monoclinic ZrO2 (space group P21/c), interstitial O, charge -1, spin 1/2, about C1 symmetry by PBEsol on HSE06 geometries (remark: this charge is never the stable one) -> net spin on all the O atoms 1.03 electrons, net spin on all the Zr atoms -0.03 electrons
alpha-quartz SiO2 (space group No. 154), P substituting for Si, charge 0, spin 1/2, about C2 symmetry by r2SCAN on HSE06 geometries (remark: this charge is never the stable one) -> net spin on all the O atoms 0.46 electrons, net spin on all the P atoms 0.53 electrons, net spin on all the Si atoms 0.01 electrons
wurtzite ZnO (space group P63mc), vacancy of Zn, charge -1, spin 1/2, about Cs symmetry by HSE06 hybrid DFT -> net spin on all the O atoms 0.98 electrons, net spin on all the Zn atoms 0.02 electrons